Computed values

V_O in a TiN(001)/a-Al2O3/TiN(001) stack (3.5 Å from the electrode's outer plane at interface 2, in the amorphous Al2O3, at a site bonded to 3 Al, 8.6×10¹³ per cm²) was studied in HSE06 (remark: one site in one model; not checked against measurements), where its electrode scavenging energy for this O, substituting an interior N that is pushed to or towards the interface, negative if favorable equals 5.85 eV. Within HISS, the complex formed by Bi on a lattice site and C on a lattice site in elemental silicon-I (net spin 0 μB at charge +1 and 1 μB at charge 0) (remark: such barriers missed their lab check, and real ones can be far lower) is found to have a hole capture barrier E_b (classical, CCD, initial charge state q = 0) of 0.12 eV. Within r2SCAN+rVV10, the reaction O-H* + O-Sn(NMe2)3* → (O)2Sn(NMe2)2* + HNMe2 (later ligand exchange; following O-H* + Sn(NMe2)4 → O-Sn(NMe2)3* + HNMe2; the grafted Sn is bonded to two O of the surface) on hydroxylated monoclinic HfO2(-111), with 2.3 terminal OH and 2.3 bridging OH per nm² (1.31 nm² cell) (remark: this method missed its lab check on barriers; other bonds change too) is found to have an effective energy barrier including the desorption step (largest climb from any state to any later state) of 1.86 eV. the gas-phase oxidative addition of SiH2Cl2 to Rh(CH2CHCH2)(CO) to form Rh(CH2CHCH2)(SiH2Cl)Cl(CO) was studied in ωB97X-D3(BJ) (remark: an atom bridges the metal and another atom in the product), where its Si···Cl separation in the product after cleavage of this bond equals 2.56 Å, its Mayer bond order between the formerly bonded Si and Cl atoms in the product equals 0.36, its d(Rh–Si) of the new bond in the product equals 2.28 Å, its Mayer bond order between the newly bonded Rh and Si atoms in the product equals 0.88, its d(Rh–Cl) of the new bond in the product equals 2.35 Å and its Mayer bond order between the newly bonded Rh and Cl atoms in the product equals 0.69. A Ge atom occupying an Y lattice site in cubic yttrium sesquioxide (Ia-3) (on the Y site with 6 O neighbours at a mean 2.28 Å, net spin 1 μB at charge 0 and 0 μB at charge -1) was studied in HISS (remark: one charge is never the lowest (negative U); one vibration describes it poorly; such values missed their lab check), where its Huang–Rhys factor S for relaxation in charge state 0 from the geometry of charge state -1 equals 29, its ħΩ (charge 0, 0/-1 configuration coordinate) equals 51 meV, its Huang–Rhys factor S for relaxation in charge state -1 from the geometry of charge state 0 equals 64, its ħΩ (charge -1, 0/-1 configuration coordinate) equals 25 meV and its luminescence band width at 0 K for capture of an electron by the defect with charge 0 equals 0.48 eV. Within HSE06 on r2SCAN geometries, an O atom (bonded to 2 In and 1 Zn; 3.46 Å from the defect) at an O vacancy holding two H (charge +2; as one H on metal and a hydroxyl; the missing O was bonded to 1 Ga and 3 Zn; nearest metals Zn at 1.9 Å, Zn at 2.0 Å, Zn at 2.3 Å, Ga at 3.1 Å and Zn at 3.4 Å) in amorphous phase of In-Ga-Zn-O with 2:1:3 cation stoichiometry (remark: such values missed their lab check; a learned potential made the glass) is found to have an oxygen-17 quadrupolar coupling C_Q of -4.23 MHz. the reaction Ru(dmbd)* → Ru(CH3C(CH)C(CH2)CH3)* + H* on Al/Ru-terminated RuAl(110) (dmbd: 2,3-dimethylbutadiene) was studied in harmonic transition-state theory on optB88-vdW//rev-vdW-DF2 (remark: the same calculation in rev-vdW-DF2 missed its lab check on barriers; the barrier may be too low, as DFT didn't follow the whole path), where its log₁₀ of the forward rate constant k_f (s⁻¹) at 200 °C equals 5.0, its log₁₀ of the forward rate constant k_f (s⁻¹) at 300 °C equals 6.3, its log₁₀ of the forward rate constant k_f (s⁻¹) at 400 °C equals 7.3 and its log10 of the reverse reaction rate per site in s⁻¹ at unit coverages and 300 °C equals 6.3. Within r2SCAN+rVV10//rev-vdW-DF2, SiCl4 adsorbed on Si-terminated PtSi(011) (axes b < a < c) with 5.1 F per nm² adsorbed beforehand (1.58 nm² cell) (remark: the same calculation in rev-vdW-DF2 missed its lab check on clean surfaces) is found to have an energy of adsorption (negative = exothermic) of -0.44 eV and a ΔΔE_ads vs. clean surface (positive = weaker binding) of 0.00 eV. the transition state for the gas-phase ligand-exchange reaction PtF6 + Ga(CH3)3 → Pt(CH3)F5 + Ga(CH3)2F (triplet path) was studied in ωB97X-D3(BJ), where its bond-breaking Pt···F distance equals 3.36 Å, its Mayer bond order (MBO) of the Pt–F bond being broken equals 0.00, its bond-breaking Ga···C distance equals 2.94 Å, its Mayer bond order (MBO) of the Ga–C bond being broken equals 0.19, its Pt-C distance (forming bond) equals 3.25 Å and its Mayer bond order of the developing platinum–carbon bond equals 0.09. Within ωB97M-V/SMD//B3LYP-D4, the aqueous oxidation of the Si-B bond of SiH2(OH)-BH3⁻ (a cluster model of boron-doped silicon) by H2O2 with F⁻ (3 further explicit waters, etchant at 1 mol/L, its parts already together, one-step oxidation) (remark: this method missed its lab check; continuum solvation is poor at so high a charge) is found to have a maximum Gibbs energy rise from the reactants or any minimum to a later transition state at 25 °C of 133.2 kJ/mol and a log₁₀(k_TST/s⁻¹) per bond (25 °C, [preassociated etchant] = 1 M) of -10.5. the gas-phase oxidative addition of HBr to Ru(C6H6) to form RuH(C6H6)Br was studied in ωB97X-D3(BJ), where its reacting Br-H bond distance in reactant 2 equals 1.42 Å, its MBO of the reacting Br–H bond in reactant 2 equals 0.99 and its Br Hirshfeld charge (reactant 2) equals -0.10 e. An O atom (bonded to 2 Zr at 2.04 to 2.12 Å and 1 Hf at 2.21 Å; 3.5 Å from the defect's centre; 1.3 Å into the amorphous Hf0.5Zr0.5O2 from the interface) at an O vacancy (charge +2; 2.7 Å into the amorphous Hf0.5Zr0.5O2 from the interface) in a stack of amorphous Hf0.5Zr0.5O2 on an amorphous SiO2 substrate was studied in HSE06 ΔSCF (remark: atoms' shifts narrowly missed their lab check; one small model of the interface; includes a wider rearrangement of the stack; atoms move off their sites), where its O 1s core-level shift with respect to the mean binding energy in the interior of a-Hf0.5Zr0.5O2 without the defect equals 0.83 eV.